Calculated properties

At the r²SCAN+rVV10 level, Fm-3m CoSi2(111) on Fddd Sc2Te3(001) shows a shortest distance across of 2.54 Å and an interface dipole of 0.651 eV.
According to r²SCAN+rVV10, P63/mmc Co(0001) on Fm-3m CaF2(111) has a shortest distance across of 2.34 Å and an interface dipole of 1.17 eV.
According to r²SCAN+rVV10, R-3m PdCoO2(01-15) on Fm-3m BaTe(100) has a shortest distance across of 2.59 Å and an interface dipole of 0.821 eV.
At the r²SCAN+rVV10 level, Pm-3m LaPd3(100) on Fm-3m NaBr(100) shows a shortest distance across of 3.10 Å and an interface dipole of 0.176 eV.
At the r²SCAN+rVV10 level, Sn(110)/BaZrO3(100), fit 2 shows a shortest distance across of 2.20 Å and an interface dipole of 2.92 eV.
At the r²SCAN+rVV10 level, Pm-3m LaZn(111) on P63mc AlN(0001)B, fit 3 shows a shortest distance across of 2.13 Å.
According to r²SCAN+rVV10, LiH(100)/Si(100) has a shortest distance across of 1.53 Å and an interface dipole of -1.72 eV.
At the r²SCAN+rVV10 level, Nb3Te4(11-20)/MoO3(100) shows a shortest distance across of 1.81 Å and an interface dipole of -2.04 eV.
According to r²SCAN+rVV10, IrO2(100)/YScO3(100) has a shortest distance across of 1.95 Å and an interface dipole of 2.01 eV.
According to r²SCAN+rVV10, LaPd3(111)/hexagonal BN(0001) has a shortest distance across of 3.10 Å and an interface dipole of 0.822 eV.
According to r²SCAN+rVV10, Cmcm Nb2B3(010) on R-3m KLaO2(10-11), fit 2 has a shortest distance across of 1.96 Å and an interface dipole of 3.28 eV.
At the r²SCAN+rVV10 level, P63/mmc Ti(0001) on Fd-3m Si(111) shows a shortest distance across of 2.51 Å and an interface dipole of 0.180 eV.
According to r²SCAN+rVV10, PtIn2(111)/cubic ZnS(111)B, fit 4 has a shortest distance across of 2.68 Å and an interface dipole of -0.316 eV.
According to r²SCAN+rVV10, KF(100)/SiO2(001) [P43212] has a shortest distance across of 1.61 Å.
According to r²SCAN+rVV10, Au(110)/AlGaAs2(100) [zincblende (110)] has a shortest distance across of 2.48 Å and an interface dipole of 0.309 eV.
According to r²SCAN+rVV10, Au(111)/GdScO3(001), fit 2 has a shortest distance across of 2.22 Å and an interface dipole of 1.14 eV.